| Crystal | System | Functional | Remark | Segregation energy from the film's middle (negative if favorable) [eV per Sr] |
|---|---|---|---|---|
| free-standing (100) slab of polar orthorhombic (Pca21) Hf₀.₅Zr₀.₅O₂ with 6 cation layers | polar axis c, Hf and Zr in alternate planes, 1×2 cell, bare, doped with 1 Sr for Hf and 1 O vacancy per 51 Å² cell, dopants in the outermost cation layer at the face with the lower vacuum level before doping | r2SCAN on r2SCAN+rVV10 geometries | the same calculation in r2SCAN+rVV10 missed its lab check | -1.914 |
| free-standing (100) slab of polar orthorhombic (Pca21) ZrO₂ with 6 cation layers | polar axis c, 1×2 cell, bare, doped with 1 Sr for Zr and 1 O vacancy per 51 Å² cell, dopants in the outermost cation layer | PBEsol on r2SCAN+rVV10 geometries | the same calculation in r2SCAN+rVV10 missed its lab check; the doped film is only metastable with the dopants in the middle | -1.813 |